DFT results

Calculations on the band of the N-C stretch of CH2 bonded to C and N (mixed with the N-C stretch of CH3 bonded to N; C-C stretch of CH3 bonded to C; the 2nd highest in wavenumber of 3 such; one mode per cell) at the reacting site before the step O-H* + O-Hf(NEtMe)3* → (O)2Hf(NEtMe)2* + HNEtMe (earlier: Hf(NEtMe)4 binds at O-H and loses NEtMe as HNEtMe) on amorphous SiO2 with 4.1 OH per nm² (1.5 nm² cell) with r²SCAN+rVV10 (remark: such values missed their lab check in r2SCAN+rVV10; one small patch, and a learned potential made the glass) yield a ν̃_harm of 1129 cm⁻¹.